First-principles data

| crystal | case | functional | remark | result |
|---|---|---|---|---|
| Ru(0001), with a quarter layer of O in hcp hollows (2×2) | Sn atom (in C6H18N3Sn; bonded to 3 N, and to 2 Ru of the surface) of reacted Sn(NMe2)4 (split into C6H18N3Sn (on Ru) and C2H6N (on Ru)), coverage 0.99 per nm² | r2SCAN ΔSCF on r2SCAN+rVV10 geometries | its lab check passed, but had no case like this; its calibration, in a metal, may not carry over; other products may be lower | core-level Sn 3d5/2 binding energy (from the Fermi level, calibrated to one measured line) 485.55 eV |
| gaseous bis(bis(trimethylsilyl)amido)tin (Sn(hmds)2) | Sn atom (bonded to 2 N), isolated molecule | r2SCAN ΔSCF on r2SCAN+rVV10 geometries | its calibration, in a metal, may not carry over | core-level Sn 3d5/2 binding energy (from the vacuum level, calibrated to one measured line) 491.79 eV |
| silicon (100) surface in the 2×1 reconstruction with one hydrogen atom bonded to each dimer atom | Sn atom (in C6H18N3Sn; bonded to 3 N, and to Si of the surface) of the adsorbed product of the step Si-H* + Sn(NMe2)4 → Si-Sn(NMe2)3* + HNMe2, coverage 0.85 per nm² | PBEsol ΔSCF on r2SCAN+rVV10 geometries | its lab check passed, but had no case like this; its calibration, in a metal, may not carry over; the product may have lower forms | core-level Sn 3d5/2 binding energy (from the vacuum level of the adsorbate-free surface, calibrated to one measured line) 490.03 eV |
| (0001)-oriented α-Al2O3 with its surface hydroxylated to 15.3 bridging OH per nm² | Sn atom (bonded to 4 F, and to 2 O of the surface) of intact adsorbed SnF4, coverage 0.73 per nm² | r2SCAN ΔSCF on r2SCAN+rVV10 geometries | its lab check passed, but had no case like this; its calibration, in a metal, may not carry over; at best metastable, as a reacted form is lower; a bond of the surface opens | core-level Sn 3d5/2 binding energy (from the vacuum level of the adsorbate-free surface, calibrated to one measured line) 491.21 eV |
| bare NiSi (010) substrate (Pnma axes, b < a, c) | Sn atom (bonded to 4 Cl, and to Si of the surface) of intact adsorbed SnCl4, coverage 0.89 per nm² | RPBE ΔSCF on r2SCAN+rVV10 geometries | its lab check passed, but had no case like this; the thin slab distorts; the surface is metastable, as it has a lower form; partly dissociated, with a bond stretched by over 18%; its calibration, in a metal, may not carry over; at best metastable, as a reacted form is lower | core-level Sn 3d5/2 binding energy (from the Fermi level, calibrated to one measured line) 486.33 eV |
| α-cristobalite SiO2(101) with 4.9 Q³ silanols/nm² | Sn atom (in C6H18N3O3Sn; bonded to 3 N, and to O of the surface) of the adsorbed product of the step O-Sn(NMe2)3* + O3 → O-Sn(NMe2)2(NMeCH2-OOOH)* (earlier: Sn(NMe2)4 binds at O-H and loses NMe2 as HNMe2), coverage 0.61 per nm² | HSE06 ΔSCF on r2SCAN+rVV10 geometries | its lab check passed, but had no case like this; its calibration, in a metal, may not carry over; the product may have lower forms | core-level Sn 3d5/2 binding energy (from the vacuum level of the adsorbate-free surface, calibrated to one measured line) 492.96 eV |
| amorphous Al2O3 on the (001) surface of SnO | mean line of the regular Sn atoms inside the SnO in a stack | r2SCAN ΔSCF on HSE06+D3(BJ) geometries | one small model of the interface | core-level Sn 3d5/2 binding energy (from the valence band maximum of SnO, calibrated to one measured line) 486.45 eV |
| gaseous tetrakis(ethylmethylamido)tin (Sn(NEtMe)4) | Sn atom (bonded to 4 N), isolated molecule | PBEsol ΔSCF on r2SCAN+rVV10 geometries | its calibration, in a metal, may not carry over | core-level Sn 3d5/2 binding energy (from the vacuum level, calibrated to one measured line) 491.24 eV |
| clean RuAl(110) | Sn atom (bonded to 4 N, and to 2 Al and 2 Ru of the surface) of intact adsorbed Sn(NMe2)4, coverage 1.00 per nm² | RPBE ΔSCF on r2SCAN+rVV10 geometries | its lab check passed, but had no case like this; partly dissociated, with a bond stretched by over 18%; its calibration, in a metal, may not carry over; at best metastable, as a reacted form is lower | core-level Sn 3d5/2 binding energy (from the Fermi level, calibrated to one measured line) 485.54 eV |
| gaseous tris(dimethylamido)(methyl)tin (SnMe(NMe2)3) | Sn atom (bonded to 3 N and C), isolated molecule | PBEsol ΔSCF on r2SCAN+rVV10 geometries | its calibration, in a metal, may not carry over | core-level Sn 3d5/2 binding energy (from the vacuum level, calibrated to one measured line) 491.34 eV |
| gaseous bis(1-dimethylamino-2-methyl-2-propoxo)tin (Sn(dmamp)2) | Sn atom (bonded to 2 O and 2 N), isolated molecule | r2SCAN ΔSCF on r2SCAN+rVV10 geometries | its calibration, in a metal, may not carry over | core-level Sn 3d5/2 binding energy (from the vacuum level, calibrated to one measured line) 490.70 eV |
| bare Ir(111) surface | Sn atom (in C6H18N3Sn; bonded to 3 N, and to Ir of the surface) of reacted Sn(NMe2)4 (split into C6H18N3Sn (on Ir) and C2H6N (on Ir)), coverage 0.98 per nm² | RPBE ΔSCF on r2SCAN+rVV10 geometries | its lab check passed, but had no case like this; its calibration, in a metal, may not carry over; other products may be lower | core-level Sn 3d5/2 binding energy (from the Fermi level, calibrated to one measured line) 485.69 eV |